HISS predicts that the (101) facet of MoLu<sub>2</sub>O<sub>6</sub> (I-42m) (3.9-Å-thick slab) has a computed smallest direct gap of 5.907 eV.